Calculated properties

PBE+D3(BJ) gives a sheet of α-AgF2 (1 layer) an energy of cleavage of 0.54 J/m^2.

PBE+D3(BJ) predicts that a sheet of 2H-TaS2 (space group P63/mmc) (3 layers) has an energy of cleavage of 0.55 J/m^2.

PBE+D3(BJ) predicts that a sheet of rhombohedral TaAsBr (space group R3m) (1 layer) has an energy of cleavage of 0.63 J/m^2.

PBE+D3(BJ) predicts that a sheet of monoclinic Ta2S5 (space group C2/m) (1 layer) has an energy of cleavage of 0.44 J/m^2.

PET-OMAD-S+D3(BJ) (machine-learned potential) predicts that a sheet of Ga2SeS (space group P3m1) (1 layer) has an energy of cleavage of 0.46 J/m^2.

SevenNet-0+D3(BJ) (machine-learned potential) gives a sheet of monoclinic HfSSe (space group P2/m) (2 layers) an energy of cleavage of 0.44 J/m^2.

vdW-DF-C09 predicts that a sheet of GeBi2Se2Te2 (space group R3m) (1 layer) has an energy of cleavage of 0.44 J/m^2.

rev-vdW-DF2 gives a sheet of monoclinic NiMnP2S6 (space group C2) (1 layer) an energy of cleavage of 0.30 J/m^2.